Computed values

r2SCAN molecular dynamics gives a lattice S atom given an initial recoil energy in WS2 (2H polytype, bonded to 3 W, 150-atom cell at 0 K, at r2SCAN+rVV10's lattice, kicked along [0.7 0.3 -1 0.48], 31° from pointing at a bonded neighbour, on a line that passes 0.8 Å from the S atom 4.4 Å ahead) a peak kinetic energy of any non-PKA atom (6.91 eV recoil) of 1.4 eV, a peak kinetic energy of any non-PKA atom (11.9 eV recoil) of 2.6 eV, a peak kinetic energy of any non-PKA atom (14.3 eV recoil) of 3.1 eV, a peak kinetic energy of any non-PKA atom (17.2 eV recoil) of 3.7 eV, a peak kinetic energy of any non-PKA atom (20.6 eV recoil) of 4.4 eV and a peak kinetic energy of any non-PKA atom (24.8 eV recoil) of 5.5 eV.
HSE gives P on C's site next to vanadium (V, which isn't a vacancy) on Si's site in 4H-SiC (P63mc) (in its lowest form at each charge) (remark: not checked against measurements) a relaxation volume in charge state 0 of 15.0 Å^3, a dE_f/dε for biaxial strain in the (001) plane, tension positive, q = 0 of -498 meV/% and a ∂E_form/∂ε for [100] uniaxial loading with free lateral relaxation, tensile strain positive, charge 0 of -197 meV/%.
optB88-vdW//rev-vdW-DF2 predicts that the dissociation of adsorbed AlH(CH3)2 into adsorbed AlH(CH3) and CH3 on the Al/Rh-terminated RhAl(110) surface bearing 11.9 F atoms per nm² (1.01 nm² cell) (remark: the same calculation in rev-vdW-DF2 missed its lab check on clean surfaces' barriers; the layer has a lower arrangement that the search missed; the surface itself rearranges; may include a further rebuilding of the surface; it binds differently on the clean surface; the clean surface's value is doubtful) has a TS energy shift, covered minus clean surface, gas-referenced of -0.71 eV.
ωB97M-V/SMD//B3LYP-D4 predicts that Cd-Te bond breaking by H2O in the water-solvated Cd(OH)(H2O)2-TeH cluster model of CdTe (3 further explicit waters, in pure water, hydrolysis) (remark: this method missed its lab check; the change with temperature is unreliable; the metal has fewer neighbors than in many solids, so may react far more easily than its film; the metal may hold too few waters; ωB97M-V's barriers on metals are below measured ones) has a largest free energy barrier at 80 °C measured from the reactants or any preceding minimum of 64.8 kJ mol⁻¹, a log10 of the per-bond transition state theory rate in s⁻¹ at 80 °C in pure H2O of 3.3, a largest free energy barrier at 160 °C measured from the reactants or any preceding minimum of 80.4 kJ mol⁻¹ and a log10 of the per-bond transition state theory rate in s⁻¹ at 160 °C in pure H2O of 3.3.
ωB97M-V/SMD//B3LYP-D4 predicts that the aqueous cleavage of the Ge-Ge bond of GeH3-GeH3 (a cluster model of germanium) by water (helped by H3PO4) (3 further explicit waters, etchant at 1 mol/L, direct path with no adduct) (remark: this method missed its lab check; ωB97M-V's barriers for Ge and SiGe are far above those from measured etch rates) has a gas-phase electronic component of the free-energy barrier at 25 °C of 122.8 kJ mol⁻¹, a continuum solvation correction ΔΔG_solv to the free-energy barrier at 25 °C of 7.9 kJ mol⁻¹, a ZPE contribution to ΔG‡ at 25 °C of -3.9 kJ mol⁻¹, a thermal enthalpy term ΔH‡_therm of the Gibbs energy of activation at 25 °C of -0.3 kJ mol⁻¹ and an entropy term (-TΔS) of the free energy barrier at 25 °C of 50.6 kJ mol⁻¹.
DD-PBE0 on HSE06 geometries gives La on Hf's site next to La on Zr's site in HfZrO4 (Pc) (polar orthorhombic phase, Hf and Zr in alternate (001) planes, charge -1, spin 1/2, about C1 symmetry) (remark: this charge is never the stable one; the defect's images may have set the spin's place) an integrated spin density summed over all Hf sites of -0.02 electrons, an integrated spin density summed over all La sites of 0.01 electrons, an integrated spin density summed over all O sites of 1.03 electrons and an integrated spin density summed over all Zr sites of -0.01 electrons.
r²SCAN gives Al_La-N_O in hexagonal La2O3 (in its lowest form at each charge) (remark: not checked against measurements) a ΔV_rel (q = +4, EF = EV) of 9.9 Å^3 and a ΔV_rel (q = +4, EF = EC) of 11.0 Å^3.
HSE gives Hf_Y-N_O in cubic Y2O3 (Ia-3, no. 206) (charge -1, spin 1/2, on the Y site with 6 O at a mean 2.28 Å, about C1 symmetry, nucleus: Hf with 1 N at 2.03 Å and 5 O at 2.09 to 2.35 Å, part of the defect, 3.58 Å from the atom with the most spin) (remark: hardly checked against measurements for such a metal; the isotropic part lacks core polarization) a ¹⁷⁷Hf isotropic hyperfine parameter a_iso of 10.5 MHz and an axial part (A∥ − A_iso)/2 of the ¹⁷⁷Hf hyperfine tensor of -0.10 MHz.
PBE0-D3(BJ) predicts that the gas-phase reaction [TaMe5]2 → 2 TaMe5 (remark: not checked against measurements; the dimer is a loose pair) has a reaction entropy at 298 K and 1 bar of 155 J/(mol K).
DD-PBE0 on HSE06 geometries predicts that Os_Al in alpha-Al2O3 (charge +1, spin 1, about C1 symmetry, nucleus: O with 3 Al at 1.90 to 2.07 Å and 1 Os at 1.98 Å, 1.98 Å from the atom with the most spin) (remark: not fully relaxed; the sign means little, as η is near 1) has a CQ(¹⁷O) of 3.07 MHz.
r2SCAN ΔSCF on r2SCAN+rVV10 geometries gives an I atom (bonded to Ti, and to Ti of the surface; one of 4 alike) of intact adsorbed TiI4 on bare (001) surface of C54-TiSi2 (coverage 0.64 per nm²) (remark: its lab check passed, but had no case like this; the thin slab distorts; the surface is metastable, as it has a lower form; partly dissociated, with a bond stretched by over 18%) an I 3d5/2 binding energy (referenced to the Fermi level, calibrated to one measured line) of 619.56 eV.
DD-PBE0 on HSE06 geometries predicts that Mg_Hf-Ta_Hf in orthorhombic HfO2 (Pca21, no. 29) (charge 0, spin 1/2, about C1 symmetry, nucleus: Ta with 7 O at 1.86 to 2.22 Å, part of the defect, 3.49 Å from the atom with the most spin) (remark: transition-metal guests' couplings missed their lab check; this charge is never the stable one; the electron may be partly the host's own; the isotropic part lacks core polarization) has a tantalum-181 axial hyperfine constant (A∥ − a)/2 of 0.11 MHz.
HSE06 ΔSCF on r2SCAN+rVV10 geometries predicts that an N atom (in H8NSi3; bonded to 3 Si) of reacted trisilylamine (split into ClH8NSi3 (with Cl from the slab, with no bond to the surface) and H (on Ge)) on Cl:Si0.5Ge0.5(100)-(2×1) with both atoms of every dimer singly Cl-terminated (coverage 0.82 per nm²) (remark: its lab check passed, but had no case like this; one random arrangement of the alloy; other products may be lower) has an EB(N 1s) (adsorbate-free surface E_vac = 0, calibrated to one experimental line) of 403.26 eV.
BEEF-vdW on rev-vdW-DF2 geometries predicts that an ordered monolayer of the carboxylic acid C13H23F3O2 (R-COOH → RCOO* + ½ H2, R = 12,12,12-trifluorododecyl) on pristine NiAl(110) (remark: not checked against measurements; a small difference, which magnifies errors) has an energy change per molecule added on taking the packing density from 2.89 to 3.46 per nm² (negative if energy is released) of -1.9 eV and an energy change per molecule added on taking the packing density from 3.46 to 4.33 per nm² (negative if energy is released) of -2.2 eV.
PBEsol on HSE06 geometries predicts that Ge on Si's site next to Si on N's site in β-Si3N4 (P63/m) (charge +2, spin 1/2, on the N site with 3 Si at a mean 1.74 Å, about Cs symmetry, nucleus: N with 3 Si at 1.74 to 1.75 Å, 2.74 Å from the atom with the most spin, mean of 2 alike) has a ¹⁴N Fermi contact hyperfine constant of 11.5 MHz, a ¹⁴N anisotropic hyperfine constant b (A∥ = a + 2b) of 3.82 MHz, a quadrupolar coupling constant CQ for nitrogen-14 of -1.91 MHz and a Voronoi spin population of the atom of 0.072 electrons.
RPBE ΔSCF on r2SCAN+rVV10 geometries gives a Si atom (in C3H10NSi; bonded to N and 3 C) of reacted SiMe3(NHSiMe3) (split into C3H9Si (on Si) and C3H10NSi (on Si)) on clean NiSi(010) (Pnma setting, b the shortest axis) (coverage 0.44 per nm²) (remark: not checked against measurements; the thin slab distorts; the surface is metastable, as it has a lower form; other products may be lower) a core-level Si 2p3/2 binding-energy shift (relative to Si bonded to N and 3 C in gaseous SiMe3(NHSiMe3), after adding the adsorbate-free surface's work function) of -0.84 eV.
optB88-vdW//rev-vdW-DF2 predicts that the reaction Ni(cyclo[C(CHCH3)CHCHCHCH])* → Ni* + cyclo[C(CHCH3)CHCHCHCH]* on Ni-terminated δ-Ni2Si(100) (axes b < a < c) precovered with 15.3 Si per nm² (1.05 nm² cell) (remark: the same calculation in rev-vdW-DF2 missed its lab check on clean surfaces' barriers; the saddle has no imaginary mode on a rigid slab; DFT didn't follow the whole path; the saddle is mainly another motion than the bond's breaking; it binds differently on the clean surface) has a TS energy shift, covered minus clean surface, gas-referenced of 0.43 eV.
ωB97M-V//ωB97X-D3(BJ) gives the gas-phase ligand exchange Cu(dmap)2 + SiH2I2 → Cu(dmap)I + SiH2IOCH(CH2N(CH3)2)(CH3) (dmap: 1-dimethylamino-2-propoxide) (remark: not checked against measurements; part of the path wasn't followed, so the barrier may be higher) a transition-state enthalpy at 298 K (relative to the separated reactants, doublet path) of -58.2 kJ/mol.
LDA on r2SCAN+rVV10 geometries predicts that an MFM capacitor at 0 V (ferroelectric: Pca21 Hf0.5Zr0.5O2 (111), both electrodes: Pt (111)) (6 cation planes thick, ordered alloy, fcc Pt strained to fit the film, abrupt single-domain model, polarization counted from cubic fluorite, with 1/2 O added and 1/2 H added for each outermost cation at its top interface, at the bottom electrode) (remark: the same calculation in r2SCAN+rVV10 missed its lab check; an electrode reconstructed; includes any change in the interface's bonding) has a Φn(P away from electrode) − Φn(P toward electrode) of 0.12 eV.
RPBE ΔSCF on r2SCAN+rVV10 geometries gives a surface Ni atom (bonded to H and 9 Ni, and to N of the adsorbate; 0.2 Å above the adsorbate-free surface's top heavy atom) beside the adsorbed product of the step N2H4 → NHNH2* + H* (N2H4 dissociates at a bond to H) on bare Ni(111) (coverage 1.20 per nm²) (remark: its calibration, in a metal, may not carry over; the product may have lower forms; about the mean of a spin-split line) a Ni 2p3/2 binding energy (referenced to the Fermi level, calibrated to one measured line) of 852.22 eV.
LAK on r2SCAN geometries predicts that an O atom (bonded to 2 Ga and 1 Zn; 2.94 Å from the defect) at an O vacancy (charge +2; the missing O was bonded to 2 Ga and 2 Zn; nearest metals Ga at 2.2 Å, Zn at 2.4 Å, Ga at 2.4 Å, Zn at 2.7 Å and Zn at 2.8 Å) in a-Ga-Zn-O (cation ratio Ga:Zn = 2:1) (remark: such values missed their lab check; a learned potential made the glass) has a C_Q(¹⁷O) of -5.31 MHz.
harmonic transition-state theory on optB88-vdW//rev-vdW-DF2 gives AlH(CH3)2(a) → Al(CH3)2(a) + H(a) on Al-terminated Al3Ti(110) predosed to a coverage of 10.0 Cl atoms/nm² (1.4 nm² cell) (remark: the same calculation in rev-vdW-DF2 missed its lab check on clean surfaces' barriers; the layer has a lower arrangement that the search missed; the barrier may be far too high, as the path may not begin at the reactant's lowest pose; the saddle has no imaginary mode on a rigid slab; the surface itself rearranges; may include a further rebuilding of the surface; any barrier to entering the layer is left out) a log10 of the reactive sticking probability at 300 °C, assuming no blocking by the layer of 0.0.
r2SCAN on HSE06 geometries predicts that Fe on Ga's site next to S on O's site in beta-Ga2O3 (C2/m) (charge 0, spin 5/2, on the O site with 3 Ga at a mean 1.91 Å and the Ga site with 6 O at a mean 2.00 Å, about C1 symmetry, nucleus: O with 3 Ga at 1.86 to 2.10 Å and 1 Fe at 2.15 Å, 2.15 Å from the atom with the most spin) has a CQ(¹⁷O) of -2.18 MHz and a Voronoi spin population of the atom of 0.080 electrons.
DD-RSH-CAM gives Hf_Nb in ferroelectric LiNbO3 (remark: spin-orbit coupling matters here, and is left out; less sure for a partly filled d or f shell; this method missed its lab check) an ε(+1/+3) − Ev of 1.97 eV, an Ec − ε(+1/+3) of 4.22 eV, an ε(-1/+1) − Ev of 1.99 eV and an Ec − ε(-1/+1) of 4.21 eV.
DD-r2SCAN gives Be_Al-Ge_Al in AlN (in its lowest form at each charge) (remark: the pair may not be bound; not checked against measurements) a lowest principal value of the force dipole tensor at defect charge q = -2, Fermi level at the top of the valence band (positive when it dilates the crystal) of 3.5 eV, an intermediate principal component of the defect elastic dipole in charge state -2, Fermi energy at the valence-band maximum, positive for a defect that expands the host of 10.0 eV and a most positive principal value of the elastic dipole tensor for charge state -2, Fermi level pinned at the VBM (positive for an expansive defect) of 10.1 eV.
rev-vdW-DF2 gives a single Mn atom adsorbed on clean GaAs(110) (remark: the same calculation in r2SCAN+rVV10 missed its lab check on barriers) a lowest hopping diffusion barrier of 0.343 eV and an Ea for hopping along the second-fastest diffusion direction of 1.188 eV.
r2SCAN+rVV10 gives the etch step *Ti + *OH + HI(g) → *Ti-I + H2O(g) (HI turning OH into H2O) on hydroxylated anatase TiO2 (001) surface, 4.7 terminal OH nm⁻² (1.28 nm² cell) (remark: the saddle covers only a later part of the step; the saddle may be that of another motion) an interatomic Ti-I distance in the activated complex (bond made by the reaction) of 4.02 angstrom, an interatomic O-H distance in the activated complex (bond made by the reaction) of 1.02 angstrom, a r(I-H) at the TS, bond broken of 2.25 angstrom, a r(O-Ti) at the TS, bond broken of 1.93 angstrom and a lower bound on the magnitude of the transition-state imaginary frequency of 33 1/cm.
B3LYP-D4/C-PCM gives the second transition state in the aqueous cleavage of the Zn-O bond of Zn(OH)(H2O)2-OZn(OH)(H2O)2 (a cluster model of an oxide of In, Ga, Zn or Sn, such as IGZO or ITO) by H3PO4 (3 further explicit waters, etchant at 1 mol/L, a path on which the metal first binds the new group; at this point: Zn-O breaks) an imaginary-mode frequency νi (magnitude) of 90 1/cm.
HSE gives substitutional N at the O site in amorphous InGaZnO4 (at an O site originally bonded to Ga at 1.92 Å, Zn at 2.00 Å, Ga at 2.11 Å, In at 2.25 Å, Fermi level at the conduction band minimum, against ½N2 and ½O2) (remark: a learned potential made the glass; not checked against measurements, and a related check on crystals missed; one site in one model; includes a lasting rearrangement of the glass) a formation energy in charge state -1 of 3.58 eV.
HSE gives the N_O defect in a-In-Ga-O (In/Ga = 1/5) (remark: a learned potential made the glass; not checked against measurements, and a related check on crystals missed) an O vacancy filling energy standard deviation across sites (½N2 as the source, initial charge 0, final charge -1, Fermi energy at the CBM) of 0.58 eV.
binary-encounter-Bethe (BEB) theory on G0W0 levels//ωB97X-D3(BJ) predicts that gaseous TaO(OH)3 (name: trihydroxooxotantalum) (remark: not checked against measurements) has an ionization rate constant Kiz for Maxwellian electrons at Te = 2 eV of 1.5e-16 m³/s, an ionization rate constant Kiz for Maxwellian electrons at Te = 3 eV of 1.6e-15 m³/s, an ionization rate constant Kiz for Maxwellian electrons at Te = 5 eV of 1.2e-14 m³/s and an ionization rate constant Kiz for Maxwellian electrons at Te = 10 eV of 7.1e-14 m³/s.
RPBE//rev-vdW-DF2 predicts that Cp ligand loss from Al(CH3CH(CH2)CH3)2(Cp)* to give Al(CH3CH(CH2)CH3)2* and adsorbed Cp on the Al/Co-terminated (110) surface of CoAl (remark: an adsorbate's ring lies on the surface, and has nearly left its metal; the barrier may be too low, as DFT didn't follow the whole path) has a forward activation barrier from the adsorbed reactant of 0.07 eV.